At the GGA-PBEsol level, MoW₂Si₆ in C222 (uniaxial strain ε = -1.5% along [001]) shows a cell volume per atom of 13 Å3/atom.

According to PET-MAD-S 1.6 (machine-learned potential), PbSi₃C₂Ge₂ in Cmm2 has a lowest optical phonon frequency at Γ (imaginary shown as negative) of 60.82 1/cm.

According to GGA-PBEsol, Ag₃Ca₃P₂As in P6̄ (remark: doubtful) has a VRH shear modulus G of 48.78 GPa, a polycrystalline Young's modulus (Hill) of 121.2 GPa, a single-crystal elastic constant C11 of 140.1 GPa, a single-crystal elastic constant C12 of 45.77 GPa, a single-crystal elastic constant C13 of 48.51 GPa and a single-crystal elastic constant C33 of 139.7 GPa.

According to PET-OMat-S (machine-learned potential), PbSnCaCl₆ in P312 ((0001)-plane biaxial strain: +2.4%, cell clamped out of plane) has a strain energy Es of 7.183 meV/atom and a mean in-plane stress σ∥ (positive = tensile) of 1.477 GPa.